DFT results

NiIn2 (Fm-3m) / r²SCAN / lattice parameter a: 6.165 Å / density: 8.174 g/cm3 / average nearest-neighbor distance: 2.669 Å / minimum distance from Ni to its nearest neighbors: 2.669 Å / longest Ni–neighbour distance in the first coordination sphere: 2.669 Å
ScInN₂ (I4₁/amd), (001) plane strained biaxially by +0.75% / MN15 / calculated band gap E_g: 4.03 eV
Cs₂Pd₂CoS₄ (Fmmm) / r²SCAN / reciprocal of the direction-averaged inverse hole effective mass: 2.865 m_0 / largest local spin magnetic moment μ_spin: 1.092 μB
CuAu (Pmma) / EAM (force field) / minimum optical phonon frequency ω_min at the Γ point (imaginary modes negative): 59.13 cm-1